Relaxed structures from a DFT study of N on C's site next to S on C's site in SiC (P63mc)

They can include metastable forms and reference structures, such as a clean host or a free molecule. Learned potentials proposed many of the starting structures, and made any amorphous part.

A periodic cell (C198NSSi200, charge +2, net moment 1 μB), relaxed in HSE06:
400
Lattice="15.3642 0 0 -7.6821 13.3058 0 0 0 20.1129" pbc="T T T"
Si -4.61 7.984 -0.002
Si 7.682 7.984 -0.002
Si -6.146 10.644 -0.002
Si -3.073 10.645 -0.001
Si -0.001 10.645 -0.002
C 6.145 0 1.885
C 9.218 0 1.884
C 1.537 2.661 1.883
C 4.611 2.662 1.882
C 7.682 2.662 1.884
C 10.752 2.662 1.883
C 13.826 2.661 1.883
C -3.075 5.324 1.884
C -0.001 5.325 1.883
C 3.074 5.323 1.883
C 6.146 5.323 1.885
C 9.218 5.323 1.886
C -4.61 7.984 1.886
C -1.538 7.985 1.884
C 1.538 7.985 1.883
C 4.61 7.984 1.885
C 7.682 7.984 1.885
C -6.146 10.644 1.886
C -3.073 10.644 1.887
C -0.001 10.645 1.886
C 3.073 10.645 1.884
C 6.146 10.644 1.885
C -7.682 13.304 1.883
C -4.609 13.304 1.883
C 4.609 13.304 1.882
Si 0 1.771 2.498
Si 3.078 1.771 2.5
Si 6.147 1.774 2.509
Si 9.216 1.774 2.508
Si 12.285 1.771 2.499
Si -1.539 4.437 2.498
Si 1.538 4.438 2.5
Si 4.611 4.436 2.507
Si 7.681 4.436 2.51
Si 10.753 4.436 2.508
Si -3.074 7.098 2.508
Si 0 7.103 2.499
Si 3.074 7.098 2.508
Si 6.146 7.097 2.511
Si 9.217 7.097 2.511
Si -4.61 9.758 2.511
Si -1.537 9.758 2.511
Si 1.537 9.76 2.508
Si 4.609 9.758 2.51
Si 7.682 9.757 2.511
Si -6.145 12.417 2.509
Si -3.072 12.418 2.51
Si 0 12.42 2.509
Si 3.071 12.418 2.508
Si 6.145 12.417 2.508
C 0 1.772 4.396
C 3.082 1.769 4.394
C 6.147 1.773 4.403
C 9.216 1.773 4.403
C 12.281 1.768 4.393
C -1.539 4.437 4.398
C 1.535 4.438 4.401
C 4.61 4.435 4.403
C 7.682 4.435 4.405
C 10.755 4.435 4.407
C -3.073 7.097 4.408
C 0 7.109 4.395
C 3.073 7.097 4.403
C 6.146 7.097 4.405
C 9.219 7.097 4.406
C -4.609 9.758 4.406
C -1.537 9.756 4.409
C 1.537 9.761 4.401
C 4.609 9.758 4.405
C 7.682 9.758 4.405
C -6.145 12.419 4.405
C -3.071 12.417 4.405
C -0.001 12.42 4.403
C 3.071 12.418 4.403
C 6.145 12.419 4.405
Si 6.147 0 5.022
Si 9.217 -0.001 5.021
Si 13.812 2.65 4.976
Si 1.551 2.652 4.979
Si 4.615 2.661 5.017
Si 7.681 2.661 5.021
Si 10.748 2.659 5.016
Si -0.003 5.343 4.979
Si 3.079 5.325 5.015
Si 6.147 5.324 5.022
Si 9.215 5.324 5.021
Si 12.287 5.324 5.012
Si -1.538 7.986 5.019
Si 1.542 7.992 5.015
Si 4.611 7.985 5.023
Si 7.681 7.984 5.023
Si 10.752 7.986 5.022
Si -3.074 10.644 5.024
Si 0.001 10.648 5.019
Si 3.073 10.645 5.021
Si 6.146 10.643 5.023
Si 9.218 10.643 5.023
Si -4.606 13.301 5.018
Si 4.605 13.3 5.017
Si 7.682 13.301 5.017
C 0 0 6.916
C 6.147 -0.001 6.911
C 9.217 0 6.91
C 12.288 -0.001 6.909
C 13.809 2.65 6.881
C 1.552 2.652 6.883
C 4.611 2.659 6.909
C 7.682 2.66 6.91
C 10.752 2.658 6.909
C -3.074 5.321 6.924
C -0.007 5.346 6.898
C 3.074 5.321 6.909
C 6.146 5.322 6.912
C 9.218 5.322 6.912
C -4.608 7.985 6.914
C -1.534 7.978 6.928
C 1.538 7.989 6.904
C 4.609 7.984 6.912
C 7.683 7.984 6.912
C -6.145 10.645 6.913
C -3.071 10.642 6.914
C 0 10.648 6.906
C 3.072 10.646 6.909
C 6.146 10.645 6.912
C -4.606 13.304 6.911
Si -0.002 3.543 7.271
Si 1.542 0.874 7.528
Si 4.614 0.884 7.538
Si 7.682 0.886 7.539
Si 10.75 0.882 7.536
Si 13.822 0.871 7.527
Si 6.15 3.55 7.537
Si 9.212 3.548 7.536
Si 12.276 3.541 7.522
Si 3.088 3.55 7.526
Si -1.554 6.215 7.502
Si 1.553 6.225 7.522
Si 4.615 6.214 7.54
Si 7.68 6.212 7.539
Si 10.743 6.216 7.535
Si -3.077 8.873 7.545
Si 0.008 8.883 7.532
Si 3.078 8.876 7.541
Si 6.147 8.87 7.541
Si 9.216 8.871 7.54
Si -4.608 11.526 7.538
Si -1.535 11.533 7.539
Si 1.537 11.532 7.539
Si 4.608 11.527 7.537
Si 7.682 11.525 7.54
C 1.548 0.865 9.431
C 4.614 0.884 9.433
C 7.682 0.888 9.433
C 10.753 0.888 9.433
C 13.813 0.859 9.43
C 3.103 3.548 9.43
C 6.156 3.552 9.431
C 9.21 3.552 9.43
C 12.271 3.555 9.427
N -1.595 6.225 9.402
C 1.57 6.243 9.407
C 4.61 6.211 9.433
C 7.686 6.212 9.432
C 10.765 6.213 9.429
C -3.058 8.852 9.439
C 0.004 8.882 9.418
C 3.08 8.883 9.434
C 6.149 8.87 9.433
C 9.222 8.868 9.433
C -4.603 11.515 9.432
C -1.537 11.532 9.433
C 1.538 11.533 9.432
C 4.608 11.523 9.431
C 7.684 11.53 9.433
S -0.016 3.627 9.454
Si 4.649 2.654 10.061
Si 7.681 2.659 10.058
Si 10.713 2.654 10.062
Si 3.084 5.329 10.063
Si 6.15 5.326 10.058
Si 9.213 5.324 10.059
Si 12.255 5.317 10.061
Si -4.609 7.99 10.063
Si -1.505 8.022 10.089
Si 1.542 8.017 10.068
Si 4.611 7.989 10.058
Si 7.683 7.984 10.058
Si -3.064 10.638 10.06
Si 3.073 10.646 10.059
Si 6.146 10.639 10.058
Si 9.22 10.639 10.059
Si 0 10.658 10.057
Si -4.582 13.274 10.061
Si -1.531 13.302 10.059
Si 1.53 13.303 10.059
Si 4.583 13.273 10.062
Si 7.682 13.289 10.068
Si 1.755 2.54 10.15
Si 13.611 2.528 10.152
Si -0.004 5.817 10.235
C 6.147 0 11.943
C 9.217 0 11.943
C 4.614 2.66 11.944
C 7.682 2.662 11.941
C 10.751 2.661 11.943
C -3.061 5.332 11.924
C 3.069 5.324 11.94
C 6.146 5.323 11.941
C 9.219 5.324 11.939
C 4.61 7.984 11.941
C 7.681 7.984 11.941
C 10.75 7.983 11.943
C -6.146 10.643 11.942
C -3.075 10.645 11.942
C -0.001 10.643 11.942
C 3.073 10.647 11.942
C 6.145 10.644 11.941
C -4.606 13.302 11.944
C 4.604 13.301 11.945
C 7.681 13.302 11.944
C 1.55 2.65 11.97
C 13.81 2.648 11.972
C -0.013 5.321 11.996
C -1.554 7.987 11.954
C 1.544 7.993 11.95
Si 0 1.756 12.587
Si 3.101 1.757 12.603
Si 6.152 1.772 12.578
Si 9.211 1.772 12.578
Si 12.263 1.755 12.605
Si -1.548 4.435 12.594
Si 1.547 4.438 12.586
Si 4.614 4.437 12.576
Si 7.681 4.435 12.574
Si 10.748 4.436 12.571
Si -3.084 7.109 12.584
Si -0.002 7.127 12.587
Si 3.077 7.105 12.58
Si 6.146 7.098 12.574
Si 9.214 7.099 12.575
Si -4.61 9.758 12.577
Si -1.543 9.769 12.581
Si 1.54 9.765 12.581
Si 4.608 9.757 12.575
Si 7.681 9.756 12.575
Si -6.143 12.411 12.579
Si -3.067 12.415 12.578
Si 0 12.418 12.576
Si 3.066 12.414 12.579
Si 6.141 12.411 12.579
C -0.001 1.775 14.465
C 3.077 1.772 14.476
C 6.147 1.774 14.465
C 9.218 1.775 14.465
C 12.286 1.771 14.477
C -1.541 4.435 14.468
C 1.536 4.436 14.465
C 4.609 4.435 14.463
C 7.683 4.436 14.462
C 10.758 4.437 14.458
C -3.073 7.095 14.466
C 0 7.107 14.473
C 3.072 7.097 14.466
C 6.145 7.097 14.462
C 9.218 7.097 14.462
C -4.609 9.758 14.464
C -1.536 9.76 14.466
C 1.536 9.761 14.467
C 4.609 9.758 14.463
C 7.682 9.758 14.463
C -6.145 12.419 14.465
C -3.072 12.418 14.465
C 0 12.419 14.464
C 3.072 12.419 14.466
C 6.145 12.419 14.465
Si 6.147 0 15.089
Si 9.217 0 15.089
Si 1.538 2.662 15.093
Si 4.615 2.663 15.093
Si 7.682 2.663 15.089
Si 10.75 2.663 15.092
Si 13.825 2.66 15.095
Si 0 5.33 15.089
Si 3.076 5.325 15.091
Si 6.147 5.324 15.087
Si 9.217 5.325 15.086
Si 12.288 5.325 15.094
Si -1.537 7.988 15.094
Si 1.538 7.989 15.093
Si 4.61 7.985 15.088
Si 7.681 7.984 15.087
Si 10.752 7.985 15.089
Si -3.074 10.645 15.09
Si 0.001 10.647 15.091
Si 3.073 10.645 15.09
Si 6.145 10.642 15.088
Si 9.218 10.643 15.088
Si -4.608 13.3 15.094
Si 4.607 13.3 15.095
Si 7.682 13.302 15.091
C 0 0 16.971
C 3.073 -0.001 16.974
C 6.146 0 16.972
C 9.218 0.001 16.972
C 12.291 -0.001 16.974
C -1.537 2.661 16.973
C 1.536 2.662 16.972
C 4.61 2.662 16.973
C 7.682 2.662 16.971
C 10.753 2.663 16.972
C -3.074 5.323 16.973
C -0.001 5.323 16.971
C 3.073 5.323 16.972
C 6.146 5.323 16.97
C 9.219 5.323 16.969
C -4.61 7.984 16.971
C -1.538 7.985 16.974
C 1.537 7.985 16.974
C 4.61 7.984 16.971
C 7.682 7.984 16.97
C -6.146 10.645 16.971
C -3.073 10.645 16.972
C 0 10.646 16.973
C 3.073 10.645 16.972
C 6.146 10.645 16.971
Si 1.537 0.886 17.601
Si 4.61 0.887 17.601
Si 7.682 0.888 17.601
Si 10.754 0.887 17.601
Si 13.827 0.886 17.601
Si 0 3.55 17.6
Si 3.074 3.549 17.601
Si 6.147 3.55 17.601
Si 9.217 3.55 17.601
Si 12.29 3.549 17.601
Si -1.537 6.211 17.601
Si 1.537 6.211 17.6
Si 4.61 6.211 17.6
Si 7.682 6.21 17.599
Si 10.753 6.211 17.601
Si -3.075 8.872 17.602
Si 0 8.872 17.602
Si 3.074 8.872 17.602
Si 6.146 8.87 17.6
Si 9.217 8.871 17.601
Si -4.61 11.53 17.602
Si -1.537 11.532 17.601
Si 1.536 11.532 17.601
Si 4.609 11.53 17.602
Si 7.682 11.53 17.6
C 1.536 0.887 19.491
C 4.609 0.887 19.491
C 7.682 0.888 19.491
C 10.754 0.888 19.491
C 13.828 0.887 19.491
C 0 3.549 19.491
C 3.073 3.549 19.491
C 6.146 3.549 19.491
C 9.217 3.55 19.491
C 12.291 3.549 19.491
C -1.537 6.21 19.491
C 1.536 6.21 19.49
C 4.61 6.21 19.491
C 7.682 6.21 19.49
C 10.754 6.21 19.491
C -3.074 8.871 19.492
C 0 8.871 19.492
C 3.074 8.871 19.491
C 6.146 8.871 19.491
C 9.218 8.871 19.492
C -4.61 11.531 19.492
C -1.537 11.532 19.492
C 1.536 11.532 19.492
C 4.61 11.531 19.491
C 7.682 11.531 19.491
Si 3.073 -0.001 20.109
Si 6.146 0 20.11
Si 9.218 0 20.11
Si -1.537 2.661 20.107
Si 1.537 2.661 20.107
Si 4.611 2.662 20.108
Si 7.682 2.662 20.11
Si 10.753 2.662 20.108
Si -3.075 5.324 20.108
Si 0 5.324 20.107
Si 3.074 5.323 20.108
Si 6.146 5.323 20.11
Si 9.217 5.323 20.111
Si -1.538 7.985 20.109
Si 1.537 7.985 20.108
Si 4.61 7.984 20.11
Si 3.073 10.645 20.11
Si 6.146 10.644 20.111
Si -7.682 13.304 20.108
Si 4.608 13.304 20.108

A periodic cell (C198NSSi200, charge +1), relaxed in HSE06:
400
Lattice="15.3642 0 0 -7.6821 13.3058 0 0 0 20.1129" pbc="T T T"
Si -0.001 0.004 0.003
Si 9.219 0.004 0.003
Si 12.291 0.011 0.006
Si 1.511 2.631 0.005
Si 4.609 2.642 0.009
Si 7.706 2.631 0.005
Si 10.76 2.659 0.004
Si 13.822 2.659 0.004
Si -3.073 5.322 0.002
Si -0.036 5.316 0.005
Si 9.254 5.316 0.005
Si -4.608 7.988 0.002
Si -1.539 7.988 0.002
Si 1.531 7.993 0.007
Si 7.686 7.993 0.007
Si -3.073 10.644 0.001
Si -6.149 10.651 0.001
Si 0.002 10.651 0.001
Si 3.068 10.678 0.03
Si 6.15 10.678 0.03
Si -4.611 13.299 0.001
Si -1.535 13.299 0.001
Si 2.869 5.197 0.082
Si 6.348 5.197 0.082
Si 4.609 8.621 0.306
C 0.008 0.021 1.888
C 9.21 0.021 1.888
C 12.291 0.012 1.893
C -1.537 2.669 1.89
C 1.534 2.659 1.89
C 4.609 2.65 1.888
C 7.683 2.659 1.89
C 10.755 2.669 1.89
C -3.073 5.327 1.888
C -0.003 5.324 1.891
C 3.056 5.295 1.913
C 6.161 5.295 1.913
C 9.22 5.324 1.891
C -1.53 7.984 1.888
C 1.572 7.986 1.892
C 7.645 7.986 1.892
C 10.747 7.984 1.888
C -6.139 10.644 1.886
C -3.073 10.643 1.886
C -0.007 10.644 1.886
C 3.006 10.711 1.91
C 6.211 10.711 1.91
C -4.61 13.303 1.886
C -1.537 13.303 1.886
N 4.609 7.813 1.981
Si 4.609 9.852 2.354
Si -0.003 1.779 2.522
Si 3.068 1.764 2.521
Si 6.15 1.764 2.521
Si 9.221 1.779 2.522
Si 12.291 1.781 2.521
Si -1.543 4.438 2.523
Si 1.507 4.414 2.546
Si 4.609 4.406 2.529
Si 7.71 4.414 2.546
Si 10.761 4.438 2.523
Si -3.073 7.098 2.519
Si 0.007 7.098 2.522
Si 3.064 7.057 2.546
Si 6.153 7.057 2.546
Si 9.211 7.098 2.522
Si -4.608 9.76 2.517
Si -1.538 9.76 2.517
Si 1.528 9.778 2.528
Si 7.69 9.778 2.528
Si -6.15 12.42 2.517
Si -3.073 12.416 2.517
Si 0.003 12.42 2.517
Si 3.058 12.453 2.535
Si 6.16 12.453 2.535
C 4.609 9.749 4.324
C -0.002 1.776 4.412
C 3.071 1.772 4.41
C 6.147 1.772 4.41
C 9.219 1.776 4.412
C 12.291 1.78 4.412
C -1.538 4.438 4.412
C 1.531 4.431 4.422
C 4.609 4.43 4.41
C 7.687 4.431 4.422
C 10.755 4.438 4.412
C -3.073 7.098 4.408
C 0.001 7.096 4.41
C 3.074 7.089 4.409
C 6.144 7.089 4.409
C 9.216 7.096 4.41
C -4.61 9.758 4.407
C -1.537 9.758 4.407
C 1.532 9.755 4.411
C 7.685 9.755 4.411
C -6.148 12.419 4.408
C -3.073 12.418 4.408
C 0.002 12.419 4.408
C 3.074 12.429 4.417
C 6.143 12.429 4.417
Si -0.002 0.001 5.035
Si 9.219 0.001 5.035
Si 12.291 0.007 5.038
Si -1.538 2.663 5.034
Si 1.533 2.654 5.039
Si 4.609 2.653 5.035
Si 7.684 2.654 5.039
Si 10.755 2.663 5.034
Si -3.073 5.325 5.034
Si -0.006 5.324 5.038
Si 3.071 5.316 5.039
Si 6.146 5.316 5.039
Si 9.223 5.324 5.038
Si -4.609 7.986 5.03
Si -1.538 7.986 5.03
Si 1.533 7.986 5.033
Si 4.609 8 5.011
Si 7.685 7.986 5.033
Si -6.146 10.645 5.031
Si -3.073 10.644 5.03
Si -0.001 10.645 5.031
Si 3.084 10.64 5.002
Si 6.133 10.64 5.002
Si -4.611 13.302 5.031
Si -1.536 13.302 5.031
C 0 0.001 6.918
C 3.072 -0.001 6.916
C 6.145 -0.001 6.916
C 9.218 0.001 6.918
C 12.291 0.003 6.92
C -1.537 2.662 6.918
C 1.536 2.659 6.92
C 4.609 2.659 6.917
C 7.681 2.659 6.92
C 10.754 2.662 6.918
C -3.073 5.323 6.917
C -0.001 5.323 6.919
C 3.072 5.321 6.917
C 6.145 5.321 6.917
C 9.219 5.323 6.919
C -4.61 7.984 6.915
C -1.537 7.984 6.915
C 1.537 7.982 6.915
C 4.609 7.987 6.9
C 7.68 7.982 6.915
C -6.146 10.644 6.915
C -3.073 10.644 6.915
C 0 10.644 6.915
C 3.078 10.643 6.898
C 6.14 10.643 6.898
Si 1.536 0.884 7.547
Si 4.609 0.884 7.545
Si 7.682 0.884 7.547
Si 10.754 0.888 7.547
Si 13.827 0.888 7.547
Si -0.001 3.548 7.547
Si 3.072 3.546 7.547
Si 6.145 3.546 7.547
Si 9.219 3.548 7.547
Si 12.291 3.549 7.546
Si -1.538 6.211 7.546
Si 1.535 6.21 7.545
Si 4.609 6.213 7.539
Si 7.683 6.21 7.545
Si 10.756 6.211 7.546
Si -3.073 8.871 7.544
Si -0.001 8.871 7.543
Si 3.074 8.874 7.536
Si 6.143 8.874 7.536
Si 9.218 8.871 7.543
Si -4.61 11.531 7.545
Si -1.537 11.531 7.545
Si 1.54 11.53 7.536
Si 4.609 11.531 7.536
Si 7.678 11.53 7.536
C 1.536 0.886 9.437
C 4.609 0.886 9.436
C 7.681 0.886 9.437
C 10.754 0.888 9.437
C 13.828 0.888 9.437
C 0 3.548 9.437
C 3.073 3.547 9.436
C 6.145 3.547 9.436
C 9.218 3.548 9.437
C 12.291 3.549 9.437
C -1.537 6.21 9.436
C 1.536 6.209 9.435
C 4.609 6.211 9.431
C 7.682 6.209 9.435
C 10.755 6.21 9.436
C -3.073 8.871 9.435
C -0.001 8.87 9.434
C 3.073 8.871 9.429
C 6.145 8.871 9.429
C 9.218 8.87 9.434
C -4.61 11.531 9.436
C -1.537 11.531 9.436
C 1.537 11.531 9.43
C 4.609 11.531 9.43
C 7.68 11.531 9.43
Si 4.609 7.986 10.05
Si 12.291 -0.001 10.054
Si -1.537 2.661 10.057
Si 1.536 2.659 10.055
Si 4.609 2.659 10.055
Si 7.682 2.659 10.055
Si 10.755 2.661 10.057
Si -3.073 5.323 10.057
Si -0.002 5.323 10.054
Si 3.072 5.323 10.052
Si 6.145 5.323 10.052
Si 9.219 5.323 10.054
Si -4.61 7.984 10.056
Si -1.537 7.984 10.056
Si 1.536 7.985 10.052
Si 7.682 7.985 10.052
Si -3.073 10.644 10.056
Si 0.001 10.645 10.054
Si 3.073 10.645 10.051
Si 6.145 10.645 10.051
Si 9.217 10.645 10.054
Si -4.61 13.304 10.057
Si -1.537 13.304 10.057
Si 1.537 13.304 10.055
Si 7.681 13.304 10.055
C 0 -0.001 11.942
C 3.072 -0.001 11.943
C 6.145 -0.001 11.943
C 9.218 -0.001 11.942
C 12.291 -0.001 11.941
C -1.537 2.661 11.942
C 1.536 2.659 11.941
C 4.609 2.659 11.941
C 7.682 2.659 11.941
C 10.755 2.661 11.942
C -3.073 5.323 11.943
C -0.002 5.323 11.94
C 3.072 5.322 11.939
C 6.146 5.322 11.939
C 9.22 5.323 11.94
C -4.61 7.984 11.942
C -1.537 7.984 11.942
C 1.535 7.985 11.939
C 4.609 7.986 11.938
C 7.682 7.985 11.939
C -6.147 10.645 11.941
C -3.073 10.644 11.943
C 0 10.645 11.941
C 3.071 10.646 11.938
C 6.146 10.646 11.938
Si -0.002 1.773 12.568
Si 3.072 1.772 12.568
Si 6.146 1.772 12.568
Si 9.219 1.773 12.568
Si 12.291 1.773 12.569
Si -1.538 4.435 12.568
Si 1.532 4.433 12.56
Si 4.609 4.433 12.559
Si 7.686 4.433 12.56
Si 10.756 4.435 12.568
Si -3.073 7.097 12.57
Si -0.001 7.097 12.567
Si 3.071 7.098 12.559
Si 6.147 7.098 12.559
Si 9.219 7.097 12.567
Si -4.61 9.758 12.57
Si -1.537 9.758 12.57
Si 1.536 9.759 12.568
Si 4.609 9.764 12.56
Si 7.681 9.759 12.568
Si -6.147 12.418 12.57
Si -3.073 12.418 12.57
Si 0 12.418 12.57
Si 3.072 12.419 12.569
Si 6.145 12.419 12.569
C -0.002 1.773 14.461
C 3.072 1.774 14.463
C 6.146 1.774 14.463
C 9.22 1.773 14.461
C 12.291 1.774 14.461
C -1.538 4.435 14.461
C 1.528 4.431 14.453
C 4.609 4.433 14.456
C 7.69 4.431 14.453
C 10.756 4.435 14.461
C -3.073 7.097 14.463
C -0.001 7.096 14.461
C 3.072 7.098 14.455
C 6.146 7.098 14.455
C 9.219 7.096 14.461
C -4.61 9.758 14.463
C -1.536 9.758 14.463
C 1.537 9.758 14.463
C 4.609 9.769 14.452
C 7.681 9.758 14.463
C -6.147 12.418 14.463
C -3.073 12.418 14.463
C 0 12.418 14.463
C 3.072 12.419 14.462
C 6.145 12.419 14.462
Si 3.059 5.316 15.045
Si 6.158 5.316 15.045
Si 4.609 8.002 15.048
Si 9.219 0 15.082
Si 12.291 0.001 15.082
Si 15.363 0 15.082
Si 1.532 2.657 15.077
Si 4.609 2.657 15.078
Si 7.685 2.657 15.077
Si 10.756 2.66 15.081
Si 13.826 2.66 15.081
Si -3.073 5.323 15.081
Si -0.006 5.322 15.077
Si 9.223 5.322 15.077
Si -4.609 7.985 15.082
Si -1.538 7.985 15.082
Si 1.533 7.985 15.078
Si 7.685 7.985 15.078
Si -6.146 10.645 15.084
Si -3.073 10.644 15.083
Si -0.001 10.645 15.084
Si 3.071 10.648 15.085
Si 6.147 10.648 15.085
Si -4.61 13.303 15.082
Si -1.537 13.303 15.082
C 3.058 5.313 16.947
C 6.159 5.313 16.947
C 4.609 8.003 16.944
C -0.002 0.001 16.968
C 3.072 -0.001 16.97
C 6.146 -0.001 16.97
C 9.22 0.001 16.968
C 12.291 0.002 16.968
C 1.533 2.66 16.967
C 4.609 2.66 16.973
C 7.684 2.66 16.967
C 10.756 2.661 16.969
C 13.826 2.661 16.969
C -3.073 5.322 16.969
C -0.003 5.32 16.968
C 9.22 5.32 16.968
C -4.61 7.984 16.971
C -1.536 7.984 16.971
C 1.536 7.981 16.97
C 7.681 7.981 16.97
C -3.073 10.644 16.971
C 0.001 10.644 16.972
C 3.074 10.645 16.974
C 6.144 10.645 16.974
C 9.217 10.644 16.972
Si 4.609 6.214 17.36
Si 1.533 0.882 17.596
Si 4.609 0.879 17.598
Si 7.684 0.882 17.596
Si 10.756 0.887 17.6
Si 13.826 0.887 17.6
Si -0.006 3.545 17.597
Si 3.067 3.536 17.587
Si 6.15 3.536 17.587
Si 9.223 3.545 17.597
Si 12.291 3.548 17.599
Si -1.541 6.211 17.596
Si 1.523 6.211 17.588
Si 7.695 6.211 17.588
Si 10.758 6.211 17.596
Si -3.073 8.872 17.599
Si -0.002 8.873 17.601
Si 3.066 8.876 17.604
Si 6.152 8.876 17.604
Si 9.22 8.873 17.601
Si -4.61 11.53 17.599
Si -1.537 11.53 17.599
Si 1.535 11.536 17.604
Si 4.609 11.539 17.606
Si 7.682 11.536 17.604
C 1.535 0.88 19.488
C 4.609 0.883 19.491
C 7.682 0.88 19.488
C 10.753 0.892 19.493
C 13.828 0.892 19.493
C -0.005 3.547 19.492
C 3.058 3.516 19.489
C 6.159 3.516 19.489
C 9.222 3.547 19.492
C 12.291 3.551 19.492
C -1.546 6.213 19.49
C 1.506 6.206 19.491
C 7.711 6.206 19.491
C 10.763 6.213 19.49
S 4.609 6.298 19.542
C -3.073 8.871 19.493
C -0.001 8.87 19.495
C 3.028 8.896 19.491
C 6.19 8.896 19.491
C 9.219 8.87 19.495
C -4.608 11.53 19.491
C -1.538 11.53 19.491
C 1.528 11.55 19.491
C 4.609 11.553 19.494
C 7.69 11.55 19.491
